Calculated properties

r2SCAN+rVV10 gives RbBa2BiO (P4/mmm) a formation energy of -1.65 eV/atom. DFT (r2SCAN) gives ZrNi2Ga4 (Pnma) a formation energy of -0.51 eV/atom. Experimentally, Mg2Ge (CaF2 type (C1), Fm-3m) has a formation enthalpy of -115 kJ/mol (298 K). DFT (r2SCAN) predicts that Mg2Ge (P-62m) has a formation energy of -0.25 eV/atom. DFT (r2SCAN) predicts that RuRhPt (Imm2) has a formation energy of -0.01 eV/atom. DFT (r2SCAN) gives Fe2Pt3 (Fdd2) a formation energy of -0.24 eV/atom. DFT (r2SCAN) gives Ti3Mn4Al (P4/mmm) a formation energy of -0.19 eV/atom. r2SCAN+rVV10 gives C16H14N2O3S2 (P-1) a formation energy of -0.14 eV/atom. r2SCAN+U gives Bi2CuO4 (I4/mmm) a formation energy of -1.12 eV/atom. r2SCAN+rVV10 predicts that C12H14O2 (P-1) has a formation energy of -0.15 eV/atom. DFT (r2SCAN) predicts that LiScPu2S4 (P2/m) has a formation energy of -2.06 eV/atom. r2SCAN+rVV10 gives CsBiCuTe3 (P21/m) a formation energy of -0.47 eV/atom. DFT (r2SCAN) predicts that CaY4Rh5 (P4/mmm) has a formation energy of -0.78 eV/atom. r2SCAN+U predicts that Y2MgVO6 (R-3) has a formation energy of -3.32 eV/atom. r2SCAN+rVV10 gives ordered Y2Sn0.5Ge0.5Se (I-4m2) a formation energy of -1.57 eV/atom. DFT (r2SCAN) predicts that ScAgZn4 (P6/mmm) has a formation energy of -0.24 eV/atom. DFT (r2SCAN) predicts that ScO (Fm-3m) has a formation energy of -3.12 eV/atom. r2SCAN+U predicts that CuNi2TeO6 (P1) has a formation energy of -1.14 eV/atom. DFT (r2SCAN) gives SrRhGe2Si (I4mm) a formation energy of -0.59 eV/atom. DFT (r2SCAN) gives RaBiAtO6 (P312) a formation energy of -1.24 eV/atom. r2SCAN+rVV10 gives C10H9ClO3 (P-1) a formation energy of -0.31 eV/atom. r2SCAN+rVV10 predicts that Cs2HgBr3Cl (Immm) has a formation energy of -1.51 eV/atom. DFT (r2SCAN) gives BaMg2InSn (P4/nmm) a formation energy of -0.52 eV/atom. DFT (r2SCAN) gives Y3Ir2Cu2Si4 (Immm) a formation energy of -0.94 eV/atom. r2SCAN+rVV10 predicts that SbNS2F6 (C2/m) has a formation energy of -1.66 eV/atom. DFT (r2SCAN) gives LiSmEuS3 (C2/m) a formation energy of -2.21 eV/atom. DFT (r2SCAN) predicts that Hf2Pd9Sn (P4/mmm) has a formation energy of -0.76 eV/atom. DFT (r2SCAN) predicts that Ba3Zn2Ge4 (C2/m) has a formation energy of -0.62 eV/atom. DFT (r2SCAN) gives La4CuSi3 (Pmm2) a formation energy of -0.64 eV/atom. DFT (r2SCAN) predicts that FePt6Cu (Fm-3m) has a formation energy of -0.21 eV/atom. DFT (r2SCAN) predicts that BaAu2InGe (P4/nmm) has a formation energy of -0.60 eV/atom. DFT (r2SCAN) gives Cu2MnGaS4 (I-42m) a formation energy of -0.71 eV/atom. r2SCAN+U predicts that SrMnF6 (P-31c) has a formation energy of -3.23 eV/atom.